Calculated properties

monoclinic Ba2Se5S in C2; r2SCAN meta-GGA; cell volume per atom 32.2 Å³/atom